At the HSE06 on r2SCAN geometries level, a Ga atom (bonded to 4 O; 3.64 Å from the defect) at an O vacancy holding two H (charge +2; as one H on metal and a hydroxyl; the missing O was bonded to 3 Ga; nearest metals Ga at 2.0 Å, Ga at 2.2 Å, Ga at 2.6 Å, Ga at 3.2 Å and Ga at 3.4 Å) in non-crystalline In-Ga oxide of metal composition In:Ga = 1:5 (remark: such values missed their lab check; a learned potential made the glass) shows a quadrupole coupling C_Q of ⁷¹Ga of 13.1 MHz. At the HSE06 on r2SCAN geometries level, a Ga atom (bonded to 5 O; 2.62 Å from the defect) at an O vacancy (charge 0; the missing O was bonded to 3 In and 1 Ga; nearest metals In at 1.6 Å, In at 2.2 Å, In at 2.5 Å, Ga at 2.6 Å and Zn at 3.4 Å) in a-InGaZnO4 at a low density of 4.75 g/cm³ (remark: such values missed their lab check; a learned potential made the glass) shows a quadrupole coupling C_Q of ⁷¹Ga of -26.2 MHz. At the LAK on r2SCAN geometries level, a Ga atom (bonded to 5 O; 3.66 Å from the defect) at an O vacancy (charge 0; the missing O was bonded to 1 In, 1 Ga and 2 Zn; nearest metals In at 1.5 Å, Ga at 1.8 Å, Zn at 1.8 Å, Zn at 2.8 Å and Ga at 3.7 Å) in non-crystalline In–Ga–Zn oxide with [In]:[Ga]:[Zn] = 2:1:1 (remark: such values missed their lab check; a learned potential made the glass) shows a quadrupole coupling C_Q of ⁷¹Ga of 6.2 MHz. At the HSE06 on r2SCAN geometries level, a Ga atom (bonded to 4 O at 1.83 to 1.87 Å) (the 3rd highest in coupling of 3 such) in non-crystalline Ga2O3 (defect-free, melt-quenched sample 1) (remark: such values missed their lab check; a learned potential made the glass) shows a quadrupole coupling C_Q of ⁷¹Ga of -14.4 MHz. According to HSE06 on r2SCAN geometries, a Ga atom (bonded to 4 O; 2.46 Å from the defect) at interstitial H (charge -1; as a hydroxyl; nearest metals Ga at 2.4 Å, Ga at 2.5 Å, Ga at 2.5 Å, Ga at 2.8 Å and In at 2.9 Å) in non-crystalline In-Ga oxide of metal composition In:Ga = 1:1 (remark: such values missed their lab check; a learned potential made the glass; it may ionize in a larger cell; metals trap two of the electrons, and in HSE06 such forms are almost never as stable as charge +1; includes a lasting rearrangement of the glass) has a quadrupole coupling C_Q of ⁷¹Ga of 16.9 MHz. According to LAK on r2SCAN geometries, a Ga atom (bonded to 4 O; 3.68 Å from the defect) at an O vacancy (charge +2; the missing O was bonded to 4 Zn; nearest metals Zn at 2.1 Å, Zn at 2.4 Å, Zn at 2.5 Å, Zn at 2.9 Å and Ga at 3.0 Å) in non-crystalline Ga-Zn oxide of metal composition Ga:Zn = 1:2 (remark: such values missed their lab check; a learned potential made the glass; includes a lasting rearrangement of the glass) has a quadrupole coupling C_Q of ⁷¹Ga of 18.4 MHz. At the LAK on r2SCAN geometries level, a Ga atom (bonded to 4 O; 3.26 Å from the defect) at an O vacancy (charge +2; the missing O was bonded to 2 In, 1 Ga and 1 Zn; nearest metals Zn at 2.0 Å, In at 2.2 Å, Ga at 2.3 Å, In at 2.6 Å and Zn at 3.1 Å) in non-crystalline In–Ga–Zn oxide with [In]:[Ga]:[Zn] = 4:2:3 (remark: such values missed their lab check; a learned potential made the glass) shows a quadrupole coupling C_Q of ⁷¹Ga of 20.5 MHz. According to HSE06 on r2SCAN geometries, a Ga atom (bonded to 6 O at 1.91 to 2.16 Å) in amorphous In-Ga-Zn oxide (In:Ga:Zn = 1:4:1) (defect-free, quenched sample 1) (remark: such values missed their lab check; a learned potential made the glass) has a quadrupole coupling C_Q of ⁷¹Ga of -9.5 MHz. According to r2SCAN, a Ga atom (bonded to 6 O; 2.44 Å from the defect) at interstitial H (charge +1; as a hydroxyl; nearest metals Ga at 2.4 Å, In at 2.6 Å, Zn at 2.6 Å, Ga at 2.8 Å and In at 3.1 Å) in non-crystalline In–Ga–Zn oxide with [In]:[Ga]:[Zn] = 3:2:1 (remark: such values missed their lab check; a learned potential made the glass) has a quadrupole coupling C_Q of ⁷¹Ga of 6.4 MHz and a field-gradient asymmetry η of 0.39. At the HSE06 on r2SCAN geometries level, a Ga atom (bonded to 5 O at 1.88 to 2.03 Å) in non-crystalline In–Ga–Zn oxide with [In]:[Ga]:[Zn] = 2:3:1 (defect-free, melt-quenched sample 1) (remark: such values missed their lab check; a learned potential made the glass; the sign means little, as η is near 1) shows a quadrupole coupling C_Q of ⁷¹Ga of 11.3 MHz. At the LAK on r2SCAN geometries level, a Ga atom (bonded to 5 O at 1.90 to 2.04 Å) in non-crystalline In–Ga–Zn oxide with [In]:[Ga]:[Zn] = 1:1:2 (defect-free, melt-quenched sample 4) (remark: such values missed their lab check; a learned potential made the glass) shows a quadrupole coupling C_Q of ⁷¹Ga of -11.4 MHz. At the LAK on r2SCAN geometries level, a Ga atom (bonded to 4 O at 1.78 to 1.90 Å) in non-crystalline In–Ga–Zn oxide with [In]:[Ga]:[Zn] = 2:2:1 (defect-free, melt-quenched sample 4) (remark: such values missed their lab check; a learned potential made the glass) shows a quadrupole coupling C_Q of ⁷¹Ga of -25.9 MHz. According to LAK on r2SCAN geometries, a Ga atom (bonded to 4 O at 1.82 to 1.84 Å) in non-crystalline In–Ga–Zn oxide with [In]:[Ga]:[Zn] = 1:3:2 (defect-free, melt-quenched sample 5) (remark: such values missed their lab check; a learned potential made the glass) has a quadrupole coupling C_Q of ⁷¹Ga of 6.2 MHz. According to r2SCAN with semicore states, a Ga atom (bonded to 4 O at 1.83 to 1.90 Å) (the lower in coupling of 2 such) in non-crystalline Ga-Zn oxide of metal composition Ga:Zn = 1:5 (defect-free, melt-quenched sample 2) (remark: such values missed their lab check; a learned potential made the glass; the sign means little, as η is near 1) has a quadrupole coupling C_Q of ⁷¹Ga of -12.1 MHz. According to r2SCAN, a Ga atom (bonded to 4 O; 2.92 Å from the defect) at an O vacancy (charge 0; the missing O was bonded to 1 Ga and 2 Zn; nearest metals Ga at 1.5 Å, Zn at 1.6 Å, Zn at 2.6 Å, Ga at 2.9 Å and Zn at 3.7 Å) in non-crystalline In–Ga–Zn oxide with [In]:[Ga]:[Zn] = 1:3:6 (remark: such values missed their lab check; a learned potential made the glass; includes a lasting rearrangement of the glass) has a quadrupole coupling C_Q of ⁷¹Ga of 14.5 MHz and a field-gradient asymmetry η of 0.41. According to LAK on r2SCAN geometries, a Ga atom (neighbours O at 1.88, 1.88 and 1.90 Å; H at 1.57 Å; nearest metal In at 2.98 Å; 1.57 Å from the defect) at an O vacancy holding one H (charge +1; as H on metal; the missing O was bonded to 3 In and 1 Ga; nearest metals Ga at 1.8 Å, In at 2.4 Å, In at 2.5 Å, In at 2.5 Å and Ga at 3.6 Å) in amorphous In-Ga-Zn oxide (In:Ga:Zn = 2:1:2) (remark: such values missed their lab check; a learned potential made the glass) has a quadrupole coupling C_Q of ⁷¹Ga of -17.1 MHz and a field-gradient asymmetry η of 0.48. At the r2SCAN level, a Ga atom (bonded to 4 O; 3.78 Å from the defect) at interstitial H (charge -1; as a hydroxyl; nearest metals Ga at 2.5 Å, Ga at 2.5 Å, Zn at 2.9 Å, Ga at 3.0 Å and Ga at 3.2 Å) in amorphous Ga-Zn oxide (Ga:Zn = 2:1) (remark: such values missed their lab check; a learned potential made the glass; metals trap two of the electrons, and in HSE06 such forms are almost never as stable as charge +1; includes a lasting rearrangement of the glass) shows a quadrupole coupling C_Q of ⁷¹Ga of 24.4 MHz and a field-gradient asymmetry η of 0.79. According to LAK on r2SCAN geometries, a Ga atom (bonded to 4 O; 3.79 Å from the defect) at an O vacancy (charge +2; the missing O was bonded to 1 In, 1 Ga and 2 Zn; nearest metals Ga at 2.0 Å, Zn at 2.1 Å, Zn at 2.6 Å, In at 2.7 Å and Zn at 3.2 Å) in amorphous In-Ga-Zn oxide (In:Ga:Zn = 1:1:4) (remark: such values missed their lab check; a learned potential made the glass; includes a lasting rearrangement of the glass) has a quadrupole coupling C_Q of ⁷¹Ga of 21.2 MHz.